Ca4SnSe5 (C2/m) by r²SCAN+rVV10 → 46 component of the elastic stiffness tensor in Voigt notation -11.4 GPa